DFT results

Sr2V3O9 [Cc, monoclinic] was studied in r²SCAN+U and HSE06, where its stiffness coefficient c11 equals 175 GPa, its stiffness coefficient c12 equals 54.9 GPa, its stiffness coefficient c13 equals 68.7 GPa, its stiffness coefficient c22 equals 191 GPa, its stiffness coefficient c23 equals 62.9 GPa and its stiffness coefficient c33 equals 104 GPa.